Calculated properties

According to RPBE on r²SCAN geometries, vacancy-mediated migration of antimony in titanium mononitride (Fm-3m) (N-site species + V_N pair, chemical-potential range cut off by elemental precipitation or spontaneous vacancies, stability against other compounds not imposed) (remark: the same calculation in r2SCAN missed its lab check; diffusion in real samples may be far faster) has an activation energy of diffusion with equilibrium vacancies, Ti-rich of 2.48 eV and an activation energy of diffusion with equilibrium vacancies, N-rich of 4.25 eV.
According to RPBE on r²SCAN geometries, vacancy-mediated migration of iron in hafnium monocarbide (Fm-3m) (Hf-site species + V_Hf pair, chemical-potential range cut off by elemental precipitation or spontaneous vacancies, stability against other compounds not imposed) (remark: the same calculation in r2SCAN missed its lab check; a lower path may be missing; diffusion in real samples may be far faster) has an activation energy of diffusion with equilibrium vacancies, Hf-rich of 10.09 eV and an activation energy of diffusion with equilibrium vacancies, C-rich of 8.97 eV.
According to RPBE on r²SCAN geometries, Au migration by the vacancy mechanism in RuSi (Pm-3m) (on Si's site, paired with a vacancy of Si, rich limits set by the pure elements or spontaneous vacancies, ignoring other compounds) (remark: the same calculation in r2SCAN missed its lab check; may not be converged with the cell's size; diffusion in real samples may be far faster) has an activation energy of diffusion with equilibrium vacancies, Ru-rich of 2.00 eV and an activation energy of diffusion with equilibrium vacancies, Si-rich of 2.47 eV.
At the RPBE on r²SCAN geometries level, Al migration by the vacancy mechanism in Ag (Fm-3m) (on Ag's site, paired with a vacancy of Ag) (remark: the same calculation in r2SCAN missed its lab check on differences between solutes) shows an activation energy for diffusion including vacancy formation, thermal equilibrium vacancies of 1.04 eV and a Q at fixed vacancy concentration of 0.41 eV.